DFT results

rev-vdW-DF2 predicts that rock-salt RbCl (#225) has a zone-center TO phonon frequency of 121 1/cm. Experimentally, RbCl (Fm-3m) has a zone-centre TO phonon of 116 cm⁻¹ (infrared reflectivity oscillator fit).
SCAN gives cubic AlSb a zone-center TO phonon frequency of 318 1/cm. In experiments on it, the zone-centre TO phonon is 319 cm⁻¹ (300 K).
revPBE+D3 predicts that cubic EuF2 has a zone-center TO phonon frequency of 162 1/cm. As measured, it has a zone-centre TO phonon of 194 cm⁻¹ (fluorite, infrared-active F1u mode).
r2SCAN0 gives cubic BaF2 (#225) a zone-center TO phonon frequency of 189 1/cm. In experiments on it, the zone-centre TO phonon is 184 cm⁻¹ (fluorite, 298 K).
revPBE+D3 predicts that double perovskite Cs2NaFeCl6 (Fm-3m) (remark: the highest polar mode's) has a zone-center TO phonon frequency of 231 1/cm.
LDA predicts that ilmenite NiTiO3 (remark: the highest polar mode's) has a zone-center TO phonon frequency of 634 1/cm.
BLYP gives cubic SrCl2 a zone-center TO phonon frequency of 116 1/cm. In the lab, it shows a zone-centre TO phonon of 138 cm⁻¹ (fluorite, single crystal, 300 K, infrared reflectivity).
PET-OMat, harmonic, on a structure that the potential relaxed and DFT didn't predicts that zinc-blende BN has a zone-center TO phonon frequency of 1010 1/cm. Experiment gives it a zone-centre TO phonon of 1056 cm⁻¹ (cubic, polycrystal, 300 K, Raman).
PBE0 predicts that rock-salt AgF has a zone-center TO phonon frequency of 161 1/cm. In the lab, it shows a zone-centre TO phonon of 5.1 THz, or 170 cm⁻¹ (NaCl structure).
BEEF-vdW gives NaCl-type NaBr a zone-center TO phonon frequency of 128 1/cm. In the lab, it shows a zone-centre TO phonon of 134 cm⁻¹ (infrared reflectivity oscillator fit).
HSE06+D3 predicts that CdSiP2 chalcopyrite (remark: the highest polar mode's) has a zone-center TO phonon frequency of 516 1/cm.
PBE gives B1 SrS a zone-center TO phonon frequency of 172 1/cm. As measured, it has a zone-centre TO phonon of 194 cm⁻¹ (NaCl type).
HSE06+D3 predicts that 1T-PtS2 (remark: the highest polar mode's) has a zone-center TO phonon frequency of 352 1/cm.
PET-OMAD, harmonic, on a structure that the potential relaxed and DFT didn't predicts that LiH (#225) has a zone-center TO phonon frequency of 546 1/cm. Measurements on LiH (Fm-3m) find a zone-centre TO phonon of 590 cm⁻¹ (6Li isotope, infrared reflectivity).
r2SCAN+rVV10 gives Cu3N (#221) (remark: the highest polar mode's) a zone-center TO phonon frequency of 680 1/cm.
SCAN gives zinc-blende InSb (F-43m) a zone-center TO phonon frequency of 174 1/cm. As measured, it has a zone-centre TO phonon of 180 cm⁻¹ (300 K).
B3LYP gives PtSe2 (#164) (remark: it relaxed far from the starting structure; the highest polar mode's) a zone-center TO phonon frequency of 231 1/cm.
revPBE+D3 gives beta-Ag2MoO4 (remark: D3 may have made this false; the highest polar mode's) a zone-center TO phonon frequency of 767 1/cm.
r2SCAN+rVV10 gives diamond cubic Si a zone-center TO phonon frequency of 521 1/cm and a longitudinal-optical (LO) phonon frequency at the Brillouin zone center of 521 1/cm. In experiments on it, the zone-centre TO phonon is 522 cm⁻¹ (Raman scattering) and the zone-centre LO phonon is 519 cm⁻¹ (diamond, 300 K).
r2SCAN+D4 predicts that orthorhombic Sb2Se3 (#62) (remark: the highest polar mode's) has a zone-center TO phonon frequency of 232 1/cm.
PBEsol gives NdGaO3 (Pnma) (remark: the highest polar mode's) a zone-center TO phonon frequency of 578 1/cm.
rev-vdW-DF2 gives beta-Mg2Si a zone-center TO phonon frequency of 275 1/cm. As measured, it has a zone-centre TO phonon of 278 cm⁻¹ (infrared absorption maximum).
HSE06 gives ErPO4 (I41/amd) (remark: the highest polar mode's) a zone-center TO phonon frequency of 1079 1/cm.
revPBE+D3 gives pyrochlore Nd2Zr2O7 (remark: the highest polar mode's) a zone-center TO phonon frequency of 487 1/cm.